Computed values

With GFN1-xTB (tight binding), we obtain for trigonal ordered Sn₀.₁₂₅Si₀.₈₇₅C in #156 (-1% strain applied along the [0001] axis) an energy relative to the unstrained structure of 1.495 meV atom⁻¹ and a uniaxial stress σ (positive in tension) of -4.175 GPa.
With SevenNet-l3i5 (machine-learned potential), we obtain for orthorhombic CdZnSSe in #25 (ε_biax = +2% in the (010) plane) an energy relative to the unstrained structure of 5.363 meV atom⁻¹ and a mean in-plane normal stress in the tension-positive convention of 1.723 GPa.
Calculations on orthorhombic GeS₂ in #72 (ε_biax = +2.4% in the (001) plane) with PET-OMat-S+D3(BJ) (machine-learned potential) (remark: doubtful: it relaxed to a cell whose proportions differ from the given one's by over 8%) yield an energy relative to the unstrained structure of 2.265 meV atom⁻¹ and a mean in-plane normal stress in the tension-positive convention of 0.567 GPa.
With PET-MAD-S 1.6 (machine-learned potential), we obtain for tetragonal ScCu₂ in #139 (ε_biax = -0.8% in the (001) plane) an energy relative to the unstrained structure of 0.834 meV atom⁻¹ and a mean in-plane normal stress in the tension-positive convention of -1.124 GPa.
With GFN1-xTB (tight binding), we obtain for TiN (+1.5% strain applied along the [110] axis) an energy relative to the unstrained structure of 1.782 meV atom⁻¹ and a uniaxial stress σ (positive in tension) of 3.821 GPa.
Calculations on trigonal MgZn₂O₃ in #156 (-3% [11̄00] uniaxial strain, lateral dimensions fixed) with rigid-ion Morse (force field) yield an energy relative to the unstrained structure of 6.687 meV atom⁻¹ and a uniaxial stress σ (positive in tension) of -6.128 GPa.
With GFN1-xTB (tight binding), we obtain for CuAu-ordered GaP₀.₅As₀.₅ (ε_biax = -1.6% in the (001) plane) an energy relative to the unstrained structure of 3.844 meV atom⁻¹ and a mean in-plane normal stress in the tension-positive convention of -1.679 GPa.
Calculations on BiTeCl in P63mc (+4.5% biaxial strain in the (0001) plane) with PET-OMat-S+D3(BJ) (machine-learned potential) yield an energy relative to the unstrained structure of 19.76 meV atom⁻¹ and a mean in-plane normal stress in the tension-positive convention of 1.922 GPa.